{"formula": "monoclinic AlGaO3", "xc": "PBE", "remark": "doubtful: it includes the strain energy of another functional's geometry", "ΔE_f [eV atom⁻¹]": -2.35}
{"formula": "3R-CaSi2", "sg": "R-3m", "case": "Ga substituting for Si, 1 in 32", "xc": "PBEsol", "substitutional energy [eV]": 0.21}
{"formula": "CdTe (cadmium telluride)", "xc": "PBE", "compression modulus [GPa]": 35, "experiment": "bulk modulus = 42.1 GPa"}
{"formula": "tetragonal ordered Sc0.5In0.5N", "sg": "P4/mmm", "case": "(110) surface plane, slab thickness = 4.6 Å", "xc": "PBEsol", "ionisation energy [eV]": 3.85}
{"formula": "monoclinic TaNbWSi6", "sg": "P2", "xc": "r2SCAN", "electronic density of states near the Fermi level (within about 0.4 eV) [states/eV per atom]": 0.278}
{"formula": "monoclinic ordered Sn0.25Ge0.375Si0.375", "sg": "Cm", "xc": "PBE", "ΔE_f [eV atom⁻¹]": 0.13}
{"formula": "cubic Sr2RuFeO6", "sg": "Fm-3m", "xc": "AM05", "remark": "not the ground state", "net magnetic moment μ [μ_B/atom]": 0.64}
{"formula": "corundum-type gallium oxide", "case": "substitutional Gd on the Ga site, on 1 of 16 sublattice sites", "xc": "PBEsol", "total spin magnetic moment of the cell [μ_B]": 7, "largest local magnetic moment (spin contribution) [μ_B]": 6.768}
{"formula": "TaMn2Al", "sg": "Fm-3m", "case": "(110) surface, 4.2 Å film", "xc": "PBEsol", "work function [eV]": 4.55}
{"formula": "orthorhombic ZrSi2 (zirconium disilicide)", "sg": "Cmcm", "case": "(001) surface plane, slab thickness = 5.5 Å", "xc": "PBEsol", "electronic density of states near the Fermi level (within about 0.2 eV) [states/eV per atom]": 0.478}
{"formula": "1T-ferrous chloride", "sg": "P-3m1", "case": "two-dimensional (2D) nanosheet, 3 monolayers", "xc": "LDA (VWN)", "net magnetic moment μ [μ_B/atom]": 1.33}
{"formula": "marcasite iron ditelluride", "sg": "Pnnm", "case": "(010) surface plane, slab thickness = 15.4 Å", "xc": "PBE", "remark": "doubtful: it includes the strain energy of another functional's geometry", "γ_surf [J/m²]": 0.88}
{"formula": "cubic ordered Sn0.125Ge0.875", "sg": "P-43m", "case": "neutral vacancy on the Ge sublattice (next to 4 Ge), 32-atom supercell", "xc": "r2SCAN", "electronic density of states near the Fermi level (within about 0.4 eV) [states/eV per atom]": 0.207}
{"formula": "trigonal Ag5In3", "sg": "P-3m1", "case": "(11-20) surface plane, slab thickness = 7.8 Å", "xc": "PET-OMat-S (machine-learned potential)", "γ_surf [J/m²]": 0.51}
{"formula": "Al2GeSiO7", "sg": "Cm", "case": "(010) surface, 3.9 Å film", "xc": "r2SCAN", "electron affinity [eV]": 4.22}
{"formula": "tetragonal RuFe2Ni", "sg": "P4/mmm", "case": "(110) surface plane, slab thickness = 8.4 Å", "xc": "PBE", "γ_surf [J/m²]": 2.00}
{"formula": "theta-TaN", "sg": "P-6m2", "xc": "PW91", "remark": "doubtful: it includes the strain energy of another functional's geometry", "ΔE_f [eV atom⁻¹]": -1.39, "experiment": "TaN (phase not stated): formation enthalpy = -252 kJ/mol (298 K)"}
{"formula": "trigonal SrAl2Si2", "sg": "P-3m1", "case": "neutral vacancy on the Sr sublattice, 30-atom supercell, elemental reference states", "xc": "r2SCAN", "E_f [eV]": 3.70}
{"formula": "monoclinic In2Al6As5N3", "sg": "Pm", "xc": "PET-MAD-S 1.6 (machine-learned potential)", "average volume per atom [Å^3/atom]": 18.3}
{"formula": "MgCdZn2S4", "sg": "P3m1", "case": "(11-20) surface, 9.8 Å film", "xc": "GLLB-SC", "theoretical E_gap [eV]": 4.35}
{"formula": "monoclinic Ga3AsBi2", "sg": "Cm", "case": "neutral vacancy on the Ga sublattice (next to 2 As and 2 Bi), 30-atom supercell", "xc": "PBE", "remark": "doubtful", "electronic density of states near the Fermi level (within about 0.4 eV) [states/eV per atom]": 0.295}
{"formula": "HfSn3Se2S6", "case": "sheet", "xc": "PBEsol", "electron affinity [eV]": 5.85}
{"formula": "tetragonal ordered Hf0.5Zr0.5O2", "sg": "P-4m2", "case": "neutral Hf interstitial, 24-atom supercell, elemental reference states", "xc": "LDA", "remark": "doubtful: it includes the strain energy of another functional's geometry", "E_f [eV]": 2.52}
{"formula": "monoclinic ordered In0.5Ga0.5Sb", "sg": "Cm", "case": "(010) surface plane, slab thickness = 11.4 Å", "xc": "PBE+D4", "work function [eV]": 4.32}